DFT results

| compound | space group | functional | remark | enthalpy of formation [eV/atom] |
|---|---|---|---|---|
| PdCuZnAl | F4̄3m | r2SCAN+SOC | - | -0.46 |
| Tl₄InBr₅ | I4/m | HSE06 hybrid DFT | - | -0.93 |
| Cs2ThBr6 | Fm-3m | BEEF-vdW | - | -2.10 |
| Au5Zn2Al2 | C2/m | DFT (PBEsol) | - | -0.27 |
| CuAl₂Ru₂ | P4/m | PET-OMat-S (machine-learned potential) | - | -0.40 |
| TaV₃Fe₄P₄ | Pm | optB86b-vdW | doubtful: it includes the strain energy of another functional's geometry | -0.86 |
| BaGaSbF | P4/nmm | r2SCAN+SOC | - | -1.91 |
| Ni8Zr5Ti3 | I4/mmm | SevenNet-l3i5 (machine-learned potential) | - | -0.35 |
| LaY4Ag | P4/mmm | mBEEF | doubtful: it includes the strain energy of another functional's geometry | -0.10 |
| BaZn | P6₃/mmc | DFT (PBEsol) | - | -0.17 |
| SnGe₃PbC₅ | R3m | DFT-LDA | doubtful: it includes the strain energy of another functional's geometry | 0.86 |
| Mg2Al2Se3Te2 | P-3m1 | rVV10 | - | -0.88 |
| Zr₄N₅ | C2/m | PET-MAD-S 1.6 (machine-learned potential) | - | -1.90 |
| Ta₆RhPt₅ | Immm | PET-OMat-S (machine-learned potential) | - | -0.63 |
| VRu₂Zn | Fm3̄m | SevenNet-0 (machine-learned potential) | - | -0.23 |
| MgAg₂SiS₄ | I4̄2m | r2SCAN meta-GGA | - | -0.78 |
| CaBi₂F₈ | I4/mmm | r2SCAN meta-GGA | - | -2.99 |
| CsMnF₄ | P4/n | DFT-LDA | doubtful: it includes the strain energy of another functional's geometry | -2.86 |
| Ti₄SiN₂ | Cmcm | r2SCAN meta-GGA | - | -1.44 |
| In2AlGaO6 | Cm | rev-vdW-DF2 | - | -2.09 |
| Ba₂AgCu | P2₁/m | DFT (PBEsol) | - | -0.09 |
| PbNbF6 | Fm-3m | optPBE-vdW | doubtful: it includes the strain energy of another functional's geometry | -2.86 |
| ordered FeSi₀.₇₅Ge₀.₂₅ | Im3̄m | SCAN | - | -0.27 |
| In₂AlF₆ | C2/m | r2SCAN meta-GGA | - | -2.95 |
| ScAuIn | P6̄m2 | HSE06 hybrid DFT | doubtful: it includes the strain energy of another functional's geometry | -0.63 |
| LaYGeSe | R3m | r2SCAN meta-GGA | - | -1.65 |
| PdAuIn₂ | P3̄m1 | r2SCAN+SOC | doubtful: it includes the strain energy of another functional's geometry | -0.42 |
| K2Li3Br5 | C2/m | r2SCAN+D4 | - | -1.97 |
| HgAsP | R3m | MACE-MPA-0+D3(BJ) (machine-learned potential) | - | 0.10 |
| Ni₆Ge₂Si | P6̄2m | DFT-LDA | doubtful: it includes the strain energy of another functional's geometry | -0.41 |
| PtPd₄Se₈ | R3̄m | MS0 | doubtful: it includes the strain energy of another functional's geometry | -0.27 |
| Ir₂Ni₁₂CuAg | Cmmm | BEEF-vdW | doubtful: it includes the strain energy of another functional's geometry | 0.10 |